ScBrI₂ (space group P2₁/m); HSE06 (remark: doubtful); me* 1.02 m0
Ga6AlP5As2 (space group R3m); PBEsol (remark: doubtful); me* 0.14 m0
PbGe₄SiN₈ (space group R3m); PBEsol; me* 0.29 m0
scandium sodium telluride ScNaTe₂ (space group P3̄m1); LDA; me* 0.67 m0
HfCa₂OS₃ (space group Immm); AM05; me* 0.43 m0
sodium bismuth fluoride Na₅BiF₈ (space group C2/m); SOGGA11 (remark: doubtful); me* 1.13 m0
RbLi2Bi (space group R-3m); HSE06; me* 0.14 m0
indium gallium aluminum arsenide In₃GaAlAs₅ (space group Cm); HSE06; me* 0.05 m0
TlLi₂AsI₆ (space group R3̄); PBEsol; me* 0.47 m0
cesium potassium hydride Cs₃KH₄ (space group Cmmm); r2SCAN+D3(BJ); me* 0.49 m0
lead bismuth niobium oxide Pb₂BiNbO₆ (space group C2/m); r²SCAN (remark: doubtful); me* 0.47 m0
K₂Cs₂H₃Br (space group Pmmm); LDA; me* 0.77 m0
LiTlBr2 (space group Cmcm); HSE06; me* 0.51 m0
lithium scandium telluride LiScTe₂ (space group P3̄m1); HSE06; me* 0.55 m0
Ag₂BeGeS₄ (space group I4̄); r²SCAN; me* 0.24 m0
LiSr2NSe (space group P4/mmm); LMBJ; me* 0.43 m0
sodium gallium selenide NaGaSe₂ (space group R3̄m); PBEsol; me* 0.32 m0
AlLuSi₂O₇ (space group C2); r2SCAN+D3(BJ)-ATM; me* 0.47 m0
lanthanum gold sulfide LaAuS₃ (space group P2₁/m); r²SCAN; me* 0.58 m0
Hf3SSe5 (space group P31m); r2SCAN+D3(BJ); me* 0.51 m0
Na₂Sr₂AsPO₈ (space group Amm2); M11-L; me* 0.51 m0
Tl2NiBr5 (space group I4mm); PBEsol (remark: doubtful: the gap is so narrow that the bands may be inverted); me* 0.76 m0
cesium tin hydride Cs₂SnH₆ (space group Fm3̄m); r²SCAN; me* 0.42 m0
yttrium indium selenide YInSe₂ (space group R3m); r²SCAN; me* 0.49 m0
Zn₂HgSSe₂ (space group P3m1); r²SCAN; me* 0.08 m0
LiTaPtZn (space group F-43m); PBEsol; me* 0.33 m0
cadmium zinc indium oxide CdZnIn₄O₈ (space group F4̄3m); TASK; me* 0.25 m0
Rb₂H₂SSe (space group Pm); rSCAN; me* 0.38 m0
AlAuSeTe (space group I2₁2₁2₁); SOGGA (remark: doubtful: the gap is so narrow that the bands may be inverted); me* 0.04 m0
LuAlNb2O8 (space group Cm); r²SCAN; me* 1.25 m0
PbSiS4 (space group I-4); TASK; me* 0.72 m0
cadmium zirconate (space group Pnma); r2SCAN-L; me* 0.38 m0